With r2SCAN, we obtain for CoRh2 in P-3m1 a plasma frequency of 6.61 eV, a root-mean-square Fermi velocity of 4.28 ×10⁵ m/s, a figure of merit ρ0λ of 5.66 ×10⁻¹⁶ Ω m², a min. plasma freq. of 3.86 eV, a Drude plasma energy (maximum over directions) of 7.62 eV and a ρλ product along the best axis of 4.49 ×10⁻¹⁶ Ω m².